Calculated properties

DFT-r2SCAN gives CaNi2Si2 (space group I4/mmm) a density ρ of 4.70 g/cm3, an energy above the convex hull of competing phases of -40 meV per atom, a cohesive energy of the solid of 4.79 eV atom⁻¹ and a total density of states (TDOS) at E_F of 0.54 per eV per atom.